Calculated properties

Within r2SCAN, Ni₃Ca₂Ba₂C₅ (C2/m, no. 12) is found to have an elastic constant (C44) of 23.3 GPa, an elastic constant (C55) of 52.4 GPa, an elastic constant (C66) of 13.1 GPa, an elastic constant (C15) of -6.8 GPa, an elastic constant (C25) of -1.3 GPa and an elastic constant (C35) of -12.7 GPa. Within r2SCAN, Cu₅Rh₄ (I4/mmm, no. 139) is found to have a plasma frequency of 4.33 eV, a rms Fermi velocity of 2.85 ×10⁵ m/s, a resistivity times mean free path of 8.70 ×10⁻¹⁶ Ω m², a lowest plasma frequency of 4.32 eV, a highest plasma frequency of 4.34 eV and a resistivity times mean free path along best axis of 8.11 ×10⁻¹⁶ Ω m². Ta₃Ca₂FrO₁₀ (P4/mmm, no. 123) was studied in r2SCAN, where its distance to the next valence band equals 0.00 eV. Within r2SCAN, Cr₁₂Ga₂Cu₃Se₂₄ (I-4m2, no. 119) is found to have a magnetisation of 0.46 T and a spin polarisation at Fermi level of 68 %. Within r²SCAN+rVV10, BiMnK (P4/nmm, no. 129) is found to have a formation energy of -0.4 eV per atom. InAu₄Ag₂ (I4/mmm, no. 139) was studied in r2SCAN, where its resistivity times mean free path along worst axis equals 11.9 ×10⁻¹⁶ Ω m². Within r2SCAN, Pd8AgBi2 (Immm) is found to have a nearest neighbours (Pd–Bi) of 2.76 Å, a nearest neighbours (Pd–Pd) of 2.78 Å and a nearest neighbours (Pd–Ag) of 2.79 Å. MgLa₅Te₈ (I-4, no. 82) was studied in r²SCAN+rVV10, where its band centre from the Fermi level (filled shells, Te 5p) equals -3.74 eV.